{"compound": "gas-phase reaction e + Ag(C2H4) → Ag⁺ + C2H4 + 2e", "method": "B2GP-PLYP-D3(BJ)//ωB97X-D3(BJ)", "remark": "not checked against measurements", "thermochemical threshold energy at 0 K [eV]": 7.67}